r2SCAN+rVV10 predicts that cubic ZrO<sub>2</sub>(111) (distorted by relaxation)/fcc Rh(111) (remark: an idealized interface; this method failed its lab check) has a high-frequency (clamped-ion) inverse interface capacitance of -0.2 m²/F and an excess equivalent oxide thickness Δt<sub>eq</sub> at fixed ionic positions of -0.1 Å. r2SCAN+rVV10 gives trigonal CaMg<sub>2</sub>N<sub>2</sub>(0001)/cubic PbSe(100) a W<sub>sep</sub> of 0.73 J/m2, a shortest nearest-neighbor distance across the interface of 2.41 Å and an interface dipole of -0.98 eV.